DFT results

When interstitial Hf in diamond cubic Si (Fd-3m) (charge +2, spin 1, about C3v symmetry, nucleus: Si with 4 Si at 2.33 to 2.36 Å, 4.85 Å from the atom with the most spin, mean of 3 alike) is calculated with PBEsol on HSE06 geometries (remark: the ground state is unsure), the net spin on the atom (in its Voronoi cell) is 0.014 electrons.